Experiment gives MoN (phase not stated) a formation enthalpy of -17 kcal/mol. Within PBE, δ3-MoN is found to have a ΔH_f of -0.4 eV/atom.

Sb2 Th1 in P4/nmm was studied in PBEsol, where its ΔH_f equals -0.8 eV/atom.

B1 N5 Sc2 Y2 in R3m was studied in PBEsol, where its ΔH_f equals -1.2 eV/atom.

Al1 In1 N4 Sc2 in Fmmm was studied in PBE (remark: doubtful: it includes the strain energy of another functional's geometry), where its ΔH_f equals -1.1 eV/atom.

Within MACE-MPA-0 (machine-learned potential), Mn2Ni4ZnGe in C2/m is found to have a ΔH_f of -0.2 eV/atom.

Ga2 Li1 Ni1 in Fm-3m was studied in PBEsol, where its ΔH_f equals -0.4 eV/atom.

Ga1 In2 P3 in P3m1 was studied in r2SCAN, where its ΔH_f equals -0.4 eV/atom.

RuFe3Sn4 in R3 was studied in PET-OMat-S (machine-learned potential), where its ΔH_f equals 0.2 eV/atom.

GeHfO3 in Amm2 was studied in MACE-MPA-0 (machine-learned potential), where its ΔH_f equals -2.6 eV/atom.

Within PBE, As1 Ba1 Cd2 P1 in P4mm is found to have a ΔH_f of -0.5 eV/atom.

Within SevenNet-l3i5 (machine-learned potential), Al1 Cu1 Y1 in P-62m is found to have a ΔH_f of -0.5 eV/atom.

Within r2SCAN, ordered Sn₀.₅Ge₀.₅ in P6₃mc is found to have a ΔH_f of 0.0 eV/atom.